DFT results

* cubic BAs(111)B/cubic BeS(111)A heterointerface, lattice match 4: r2SCAN+rVV10 (remark: not checked against measurements) ΔEc (BAs relative to BeS) -0.51 eV
* Fm-3m PbTe(110) on Pm-3m KMgH3(110): r2SCAN+rVV10 with HSE06 band edges (remark: this method missed its lab check) ΔEc (PbTe relative to KMgH3) -1.57 eV
* F-43m BN(111)B on Pnma PbCl2(001): r2SCAN+rVV10 with HSE06 band edges (remark: this method missed its lab check) ΔEc (BN relative to PbCl2) 3.10 eV
* cubic CsPbBr3(100)/tetragonal Cs2HgO2(001) heterointerface: r2SCAN+rVV10 with HSE06 band edges (remark: this method missed its lab check) ΔEc (CsPbBr3 relative to Cs2HgO2) -0.95 eV
* C2/c Bi2Se3O10(100) on Fm-3m HoN(100): r2SCAN+rVV10 with HSE06 band edges (remark: 4f levels left out; this method missed its lab check) ΔEc (Bi2Se3O10 relative to HoN) 0.84 eV
* C2/c Nb2O5(100) on R3m Sb2TeSe2(0001): r2SCAN+rVV10 with HSE06 band edges (remark: this method missed its lab check) ΔEc (Nb2O5 relative to Sb2TeSe2) 0.22 eV
* tetragonal Bi2O2Se(101)/orthorhombic Zn2SnO4(001) [spinel (100)] heterointerface: r2SCAN+rVV10 with HSE06 band edges ΔEc (Bi2O2Se relative to Zn2SnO4) -0.62 eV
* orthorhombic Bi2S3(100)/tetragonal CdSnP2(110) heterointerface: r2SCAN+rVV10 with HSE06 band edges ΔEc (Bi2S3 relative to CdSnP2) -1.05 eV
* cubic LaAlO3(110)/cubic PbSe(110) heterointerface: r2SCAN+rVV10 with HSE06 band edges (remark: this method missed its lab check) ΔEc (LaAlO3 relative to PbSe) 2.13 eV
* tetragonal MgGeP2(001)/tetragonal AlInAs2(001) [zincblende (100)] heterointerface: HSE06 (remark: not checked against measurements) ΔEc (MgGeP2 relative to AlInAs2) 0.14 eV
* Fm-3m PbS(100) on P63/mmc WSe2(0001): r2SCAN+rVV10 with HSE06 band edges (remark: this method missed its lab check) ΔEc (PbS relative to WSe2) -0.33 eV
* hexagonal BeO(11-20)/cubic PbTe(110) heterointerface: r2SCAN+rVV10 with HSE06 band edges (remark: this method missed its lab check) ΔEc (BeO relative to PbTe) 5.58 eV
* cubic PbS(110)/cubic LaAlO3(110) heterointerface: r2SCAN+rVV10 with HSE06 band edges (remark: this method missed its lab check) ΔEc (PbS relative to LaAlO3) -2.36 eV
* R-3m GeSb2Te4(0001) on Fm-3m MgO(100): r2SCAN+rVV10 with HSE06 band edges (remark: this method missed its lab check) ΔEc (GeSb2Te4 relative to MgO) -4.75 eV
* rhombohedral TlBiS2(0001)/rhombohedral Al2O3(0001) heterointerface: r2SCAN+rVV10 with HSE06 band edges (remark: this method missed its lab check) ΔEc (TlBiS2 relative to Al2O3) -4.71 eV
* monoclinic Bi2Se3O10(11-1)/rhombohedral GeSb2Te4(0001) heterointerface: r2SCAN+rVV10 with HSE06 band edges (remark: this method missed its lab check) ΔEc (Bi2Se3O10 relative to GeSb2Te4) 0.81 eV
* Pnma Bi2S3(100) on Pnma PrScO3(100): r2SCAN+rVV10 with HSE06 band edges (remark: 4f levels left out) ΔEc (Bi2S3 relative to PrScO3) -3.18 eV
* F-43m InSb(110) on P21/m Bi2In4S9(001): r2SCAN+rVV10 with HSE06 band edges (remark: this method missed its lab check) ΔEc (InSb relative to Bi2In4S9) -0.72 eV
* cubic Bi4Ge3O12(100)/tetragonal SnO(001) heterointerface: r2SCAN+rVV10 with HSE06 band edges (remark: this method missed its lab check) ΔEc (Bi4Ge3O12 relative to SnO) 1.13 eV
* tetragonal MgGeAs2(001)/cubic Ge(100) heterointerface, lattice match 3: HSE06 (remark: this method missed its lab check) ΔEc (MgGeAs2 relative to Ge) 0.26 eV
* Fm-3m PbSe(100) on P-3m1 BaMg2As2(10-11): r2SCAN+rVV10 with HSE06 band edges (remark: this method missed its lab check) ΔEc (PbSe relative to BaMg2As2) -1.12 eV
* tetragonal Ga2AsP(001) [zincblende (100)]/monoclinic Bi2O3(10-1) heterointerface: r2SCAN+rVV10 with HSE06 band edges ΔEc (Ga2AsP relative to Bi2O3) 0.68 eV
* tetragonal Bi2O2Se(103)/cubic CdS(110) heterointerface: r2SCAN+rVV10 with HSE06 band edges ΔEc (Bi2O2Se relative to CdS) -0.56 eV
* rhombohedral Ba2BiSbO6(10-11)/cubic AlP(110) heterointerface: r2SCAN+rVV10 with HSE06 band edges (remark: this method missed its lab check) ΔEc (Ba2BiSbO6 relative to AlP) 0.67 eV